Calculated properties

Calculations on an Asᵢ× center in monoclinic RbNaPtAs₂ in C2/c (30-site supercell) with r2SCAN+D3(BJ) yield a computed gap between filled and empty levels of 0.000 eV.

Calculations on a Pt_Si center (site 1 of 2) in two-layer pseudowollastonite (calcium metasilicate) (1/6 substitution) with DD-PBE0 yield a computed gap between filled and empty levels of 3.627 eV, a net spin moment of the cell of 2 μB and a largest spin moment on one atom of 0.936 μB.

With GGA-PBEsol, we obtain for a vanadium-for-lead substitution in beta-lead dioxide in P4₂/mnm (1/8 substitution) a computed gap between filled and empty levels of 0.000 eV.

With HSE, we obtain for SrLaIn in P63/mmc a computed gap between filled and empty levels of 0.000 eV.

With LDA, we obtain for a V_Sb× center (next to 1 Ga and 3 In) in monoclinic In₄GaAs₃Sb₂ in Cm (30-site supercell) (remark: doubtful: the moment doesn't fit the electron count, so bands are partly filled on this k-mesh) a computed gap between filled and empty levels of 0.000 eV.

With GGA-PBEsol, we obtain for monoclinic In₃Ga₂PAs₄ in Cm a computed gap between filled and empty levels of 0.019 eV.

With r²SCAN, we obtain for Ir substituting for Cu (site 1 of 2) in kesterite Cu2ZnSnSe4 in I-4 (1 in 10) a computed gap between filled and empty levels of 0.000 eV.

Calculations on a Hᵢ× center in monoclinic MgZrGe₂O₇ in C2 (33-site supercell) with GGA-PBEsol yield a computed gap between filled and empty levels of 1.212 eV.

Calculations on a Eu_Al center (site 2 of 3) in rhombohedral Ga₅Al₃N₈ in R3m (x_Eu = 11.1%) with HSE yield a computed gap between filled and empty levels of 2.511 eV, a net spin moment of the cell of 6 μB and a largest spin moment on one atom of 5.949 μB.

With GFN1-xTB (tight binding), we obtain for a Liᵢ× center in trigonal HfPt₄S₂Se₈ in P3̄m1 (45-site supercell) a computed gap between filled and empty levels of 0.000 eV.

With HISS, we obtain for a Sn_P center in tavorite-type LiPVO₄F (1/4 substitution) a computed gap between filled and empty levels of 3.756 eV, a net spin moment of the cell of 7 μB and a largest spin moment on one atom of 1.642 μB.

Calculations on a Cd_Tl center (site 2 of 2) in rhombohedral YTl₂InBr₆ in R3 (1/6 substitution) with DSH yield a computed gap between filled and empty levels of 1.916 eV, a net spin moment of the cell of 1 μB and a largest spin moment on one atom of 0.382 μB.

Calculations on Al substituting for In in In2SbBi in P-4m2 (1 in 16) with GGA-PBEsol yield a computed gap between filled and empty levels of 0.000 eV.

With HSEsol, we obtain for a Bi_Re center in a sheet of ReOF₂ (1/8 substitution) a computed gap between filled and empty levels of 0.799 eV.

Calculations on a neutral Sn vacancy (site 2 of 3) in ZrSn3S7Se in P3m1 (36-atom cell) with DD-RSH-CAM yield a computed gap between filled and empty levels of 0.800 eV.

With HSE, we obtain for Sb substituting for Si in orthorhombic Ba2SiO4 in Pnma (1 in 4) a computed gap between filled and empty levels of 1.821 eV, a net spin moment of the cell of 1 μB and a largest spin moment on one atom of 0.242 μB.